Calculated properties

Q: What does Boltzmann equation in r²SCAN give for B2AsP (space group I-42d)?
A: The fractional contribution of intermode tunnelling to κph at room temperature from the phonon Boltzmann equation in r2SCAN is 0.09 %, the anisotropy factor κ_lat(max)/κ_lat(min) at room temperature from the BTE with the r2SCAN meta-GGA is 1.00, the lowest directional κL at room temperature (r2SCAN, phonon BTE) is 262.88 W m⁻¹ K⁻¹, the mean relative phonon linewidth at room temperature (r2SCAN) is 0.1 % and the r2SCAN direction-averaged lattice thermal conductivity κL at room temperature is 263.0 W m⁻¹ K⁻¹.

Q: What does r²SCAN give for Ag4TeSe5 (space group I4/m)?
A: The calculated energy gap is 0.00 eV.

Q: What does r²SCAN give for Hf3SiO8 (space group P-43m)?
A: The high-frequency dielectric constant ε∞ (r2SCAN) is 4.41.

Task: estimate the HSE06 result for PbDy2O2 (space group I4/mmm) (remark: 4f levels left out).
Answer: calculated energy gap 0.00 eV

Task: estimate the Boltzmann equation in r²SCAN, with Zn's mass set to 24.3 result for Zn2VN3 (space group Cmc21) (temperature: 300, mass of: Zn, mass: 24.3).
Answer: relative coherence contribution to the lattice thermal conductivity at room temperature (BTE, r2SCAN, one element's mass changed) 0.65 %, Γ_4ph/Γ_total of heat-carrying phonons at room temperature (r2SCAN, BTE, mass of one element changed) 5.4 %, phonon mean free path at 50% cumulative lattice thermal conductivity at room temperature (BTE, r2SCAN, one element's mass changed) 252.7 nm, r2SCAN phonon thermal conductivity in the a direction at room temperature from Boltzmann transport theory with one element's mass artificially altered 45.67 W m⁻¹ K⁻¹, κL along b at room temperature (r2SCAN, phonon BTE, modified mass for one element) 47.68 W m⁻¹ K⁻¹ and r²SCAN Boltzmann transport lattice thermal conductivity κ_lat along c at room temperature with an artificial mass for one element 47.92 W m⁻¹ K⁻¹

Q: What does r²SCAN give for Mn3Ge2 (space group R-3m)?
A: The modulus of rigidity (G) is 70 GPa and the E-modulus is 159 GPa.

Q: What does r²SCAN give for a (010) slab of Sc4AsTe3 (space group Cmmm)?
A: The surface energy γ is 0.47 J m-2.

Task: estimate the Meep, on r²SCAN+U with the gap of HSE06 result for BaVSi2O7 (space group I4/m).
Answer: wire-grid polarizer extinction ratio at 365 nm 0.0 dB and wire-grid transmittance T at λ = 365 nm 96 %

Q: What does DD-r²SCANH with spin-orbit coupling give for Rb2MgGeTe4 (space group I-42m)?
A: The calculated energy gap is 1.68 eV.

Q: What does Boltzmann equation in r²SCAN+rVV10 give for ZrGeO3 (space group R-3)?
A: The fractional contribution of intermode tunnelling to κph at room temperature from the phonon Boltzmann equation in r2SCAN is 4.84 %, the anisotropy factor κ_lat(max)/κ_lat(min) at room temperature from the BTE with the r2SCAN meta-GGA is 3.88, the lowest directional κL at room temperature (r2SCAN, phonon BTE) is 2.19 W m⁻¹ K⁻¹, the average phonon broadening relative to mode frequency at room temperature from the BTE with the r2SCAN functional is 3.58 % and the directionally averaged lattice thermal conductivity κL at room temperature from the r2SCAN phonon BTE is 6.38 W m⁻¹ K⁻¹.

Q: What does r²SCAN give for the (001) surface of Cu23Ag17 (space group P1)?
A: The surface energy γ is 1.10 J m-2.

Q: What does r²SCAN give for Ta4FeGa (space group P3m1)?
A: The modulus of rigidity (G) is 59 GPa and the E-modulus is 159 GPa.